Calculations on monoclinic NbO₈Sc₂Ta (space group Cm, no. 8) with r2SCAN yield an average electron effective mass of 1.07 m_e.